[MACE-MPA-0 (machine-learned potential)] TiVO4 [Pc, No. 7]: Hill shear modulus = 78.49 GPa, E_VRH = 201.6 GPa
[PET-OMat-S+D3(BJ) (machine-learned potential)] KRbMn2F6 [Fm-3m, No. 225] (remark: not the ground state): Hill shear modulus = 30.04 GPa, E_VRH = 77.67 GPa, ω_max(Γ) of the simulation cell = 490.9 cm-1, formation energy referenced to the Pm-3m phases of RbMnF3 and KMnF3 = 0.769 meV atom⁻¹, ν_VRH = 0.293, polycrystalline P-wave velocity = 5.234 km/s